First-principles data

At the GFN1-xTB (tight binding) level, molybdenum tungsten sulfide (MoW$_2$S$_9$) (space group Cmmm) (at 2 GPa) shows an average volume per atom of 26.8 Å^3/atom.